crystal, space group, system, functional, remark, result
Ta5NbN3, Cm, -, SCAN, doubtful: it includes the strain energy of another functional's geometry, formation energy -0.99 eV/atom
WS2, -, "two-dimensional structure, uniaxially strained in-plane by +1.6%, normal to a shortest lattice vector", PET-OMat-S (machine-learned potential), -, "energy relative to the unstrained cell 2.829 meV/atom; uniaxial stress, positive in tension 1.975 N/m"
SnSi2GeO8, C2, "+3.6% uniaxial strain along [010], other dimensions held", DFT (PBEsol), without LO-TO splitting, highest zone-center phonon frequency 1073 cm-1
Mo3Ag, P2/m, -, PET-MAD-S 1.6 (machine-learned potential), -, shear modulus (Hill average) 76.13 GPa; Young's modulus (Hill average) 202.4 GPa
trigonal Mo2SSe2Te, P3m1, "P3m1 ordered phase, 4% dissimilar pairs", HSE03, doubtful: it includes the strain energy of another functional's geometry, energy relative to the P3m1 order with 31% unlike pairs -2.543 meV/atom
rhombohedral AlGa2ScO6, R3, -, DFT (PBE), doubtful: it includes the strain energy of another functional's geometry, formation energy -2.48 eV/atom
Ti2Mo4Co7, R3m, -, DFT (PBEsol), -, density of states within about 0.4 eV of the Fermi level 1.254 states/eV per atom
orthorhombic FeCr3O6, Cmc21, -, DFT (r2SCAN), -, net magnetic moment 0.20 μB/atom
Cd3ZnSe4, P3m1, -, DFT (PBEsol), -, lattice constant a 4.216 Å; lattice constant c 13.90 Å; density 5.575 g/cm³; mean distance to the nearest neighbour 2.563 Å; shortest distance from Zn to its first shell of neighbours 2.447 Å; longest distance from Zn to its first shell of neighbours 2.530 Å
tetragonal SnMg2SiN4, I-4, "ε = +1.6% along [001], all other strain components zero", DFT (PBE), without LO-TO splitting, highest zone-center phonon frequency 737 cm-1
monoclinic Ti6ZrN7, C2/m, +1.6% (001) biaxial strain, DFT (r2SCAN), -, longest distance from Ti to its first shell of neighbours 2.246 Å; strain normal to the (001) plane -0.979 %
CsTlCl2, P-3m1, -, DFT (PBEsol), -, volume 35.9 Å³/atom